{"formula": "CuHP2O6", "sg": "R32", "xc": "PBE+D3(BJ)", "mean atomic volume [Å3/atom]": 7.4}
{"formula": "CdMgO3Zn", "sg": "P3m1, no. 156", "xc": "revPBE+D3(BJ)", "remark": "doubtful: it includes the strain energy of another functional's geometry", "E_form [eV/atom]": -1.58}
{"formula": "InN2Sc", "sg": "Pna2_1, no. 33", "xc": "PET-MAD-S 1.6+D3(BJ) (machine-learned potential)", "G_VRH [GPa]": 45.93, "Hill Young's modulus EH [GPa]": 123.6, "energy per atom referenced to the R-3m structure [meV/atom]": 90.82, "νH": 0.346, "longitudinal acoustic velocity (polycrystalline average) [km s⁻¹]": 6.087, "isotropic aggregate VS [km s⁻¹]": 2.955}
{"formula": "Ge6Si5Sn", "sg": "P-4m2, no. 115", "xc": "HSE06@PBE", "theoretical band gap [eV]": 0.83}
{"formula": "θ-CuGa2", "xc": "DFT (PBE)", "E_form [eV/atom]": 0.02}
{"formula": "CdHfO3", "sg": "R3c", "case": "on the lattice of ZnHfO3", "xc": "DFT (PBEsol)", "mean nearest-neighbour distance [Å]": 2.009, "mean Cd-site bond distance (CN = 3) [Å]": 2.121}
{"formula": "ZnSn3", "sg": "P63/mmc", "xc": "DFT (r2SCAN)", "mean atomic volume [Å3/atom]": 24.5}
{"formula": "Al2AsSb", "sg": "P3m1, no. 156", "case": "(0001) plane strained biaxially by -3%, remaining dimensions unchanged", "xc": "DFT (r2SCAN)", "E_strained − E_unstrained [meV/atom]": 24.58, "average in-plane normal stress (+ tensile, − compressive) [GPa]": -5.362}